{"formula": "an adatom of C on free-standing monolayer h-BN", "xc": "rev-vdW-DF2", "favoured charge state q for E_F in the middle of the gap [e]": 0.00}
{"formula": "free-standing 2H-MoS₂ monolayer with an S interstitial inside the layer", "xc": "r2SCAN+rVV10", "favoured charge state q for E_F in the middle of the gap [e]": 0.00}
{"formula": "Se-substitutional Ti in freestanding ML 2H-MoSe₂", "xc": "r2SCAN+rVV10", "favoured charge state q for E_F in the middle of the gap [e]": 0.00}
{"formula": "Sb on Sn's site beside a vacancy of S in free-standing monolayer 1T-SnS2", "xc": "HSE06 hybrid DFT", "favoured charge state q for E_F in the middle of the gap [e]": 1, "maximum stable charge state [e]": 1, "minimum stable charge state [e]": -1}
{"formula": "P_Se–V_Se complex with the vacancy across the layer in free-standing monolayer 2H-WSe₂", "xc": "dielectric-dependent range-separated hybrid r2SCAN", "favoured charge state q for E_F in the middle of the gap [e]": -1, "maximum stable charge state [e]": 1, "minimum stable charge state [e]": -1}
{"formula": "S-substitutional I in freestanding ML 2H-WS₂", "xc": "rev-vdW-DF2", "remark": "a further charge may be stable", "favoured charge state q for E_F in the middle of the gap [e]": 1}
{"formula": "free-standing 2H-MoTe₂ monolayer with an N interstitial inside the layer", "xc": "r2SCAN+rVV10", "favoured charge state q for E_F in the middle of the gap [e]": 0.00}